We ran r2SCAN+rVV10 on the (211) face of AgGaTe2 (I-42d) and found that its surface energy σ is 0.50 J/m².
When Cd2ZnTe3 (Imm2) is calculated with DFT (r2SCAN), the ion-clamped dielectric constant (r²SCAN) is 7.68.